DFT results

r2SCAN gives the (11$\bar{2}$0) surface plane of rhombohedral Au$_{2}$AgZn intermetallic [R$\bar{3}$m, rhombohedral] (slab thickness = 8.6 Å) a work function of 4.43 eV.